Computed values

Cl4Pb [C2/c, No. 15] was studied in r²SCAN+rVV10, where its elastic stiffness C44 equals 9.3 GPa, its elastic stiffness C55 equals 5.0 GPa, its elastic stiffness C66 equals 8.6 GPa, its elastic stiffness C15 equals -2.1 GPa, its elastic stiffness C25 equals -0.8 GPa and its elastic stiffness C35 equals 3.4 GPa. CoF2 [Pnma, No. 62] was studied in r²SCAN+U, where its elastic stiffness C11 equals 67.2 GPa, its elastic stiffness C12 equals 29.0 GPa, its elastic stiffness C13 equals 15.3 GPa, its elastic stiffness C22 equals 148 GPa, its elastic stiffness C23 equals 26.7 GPa and its elastic stiffness C33 equals 28.3 GPa. Within r2SCAN, BaZnSi3O8 [P-1] is found to have an elastic stiffness C24 of -9.1 GPa, an elastic stiffness C25 of 3.9 GPa, an elastic stiffness C26 of -7.6 GPa, an elastic stiffness C34 of -8.8 GPa, an elastic stiffness C35 of -0.9 GPa and an elastic stiffness C36 of -3.2 GPa. Within r2SCAN, Cr2V5W5 [C2/m, No. 12] is found to have an elastic stiffness C44 of 126 GPa, an elastic stiffness C55 of 69.5 GPa, an elastic stiffness C66 of 79.2 GPa, an elastic stiffness C15 of -1.4 GPa, an elastic stiffness C25 of -3.9 GPa and an elastic stiffness C35 of 3.7 GPa. BaCa2Pd [Cmcm, No. 63] was studied in r2SCAN, where its elastic stiffness C44 equals 8.3 GPa, its elastic stiffness C55 equals 14.9 GPa and its elastic stiffness C66 equals 13.8 GPa. Within r2SCAN, Er2Fe12P7 [Pm] is found to have an elastic stiffness C46 of -3.0 GPa. Within r2SCAN, Ag5AuF8 [I-4, No. 82] is found to have an elastic stiffness C11 of 63.1 GPa, an elastic stiffness C12 of 46.0 GPa, an elastic stiffness C13 of 37.9 GPa, an elastic stiffness C33 of 66.8 GPa, an elastic stiffness C44 of 7.6 GPa and an elastic stiffness C66 of 13.6 GPa. Within r2SCAN, potassium Kurrol's salt (KO3P) is found to have an elastic stiffness C44 of 15.5 GPa, an elastic stiffness C55 of 16.4 GPa, an elastic stiffness C66 of 20.6 GPa, an elastic stiffness C15 of 3.2 GPa, an elastic stiffness C25 of 4.2 GPa and an elastic stiffness C35 of -1.9 GPa. Within r2SCAN, Sc3Se2Si [C2/c, No. 15] is found to have an elastic stiffness C44 of 70.1 GPa, an elastic stiffness C55 of 67.9 GPa, an elastic stiffness C66 of 56.9 GPa, an elastic stiffness C15 of -12.1 GPa, an elastic stiffness C25 of 17.5 GPa and an elastic stiffness C35 of 2.7 GPa. Within r²SCAN+rVV10, BiSn3S6 [P21/m] is found to have an elastic stiffness C46 of 11.8 GPa. Within r2SCAN, Au3Ca2Sb [Pmm2, No. 25] is found to have an elastic stiffness C11 of 61.0 GPa, an elastic stiffness C12 of 37.8 GPa, an elastic stiffness C13 of 38.2 GPa, an elastic stiffness C22 of 139 GPa, an elastic stiffness C23 of 79.3 GPa and an elastic stiffness C33 of 122 GPa. CaNi4B4 [P42/n] was studied in r2SCAN, where its elastic stiffness C11 equals 274 GPa, its elastic stiffness C12 equals 118 GPa, its elastic stiffness C13 equals 138 GPa, its elastic stiffness C33 equals 379 GPa, its elastic stiffness C44 equals 76.9 GPa and its elastic stiffness C66 equals 80.2 GPa.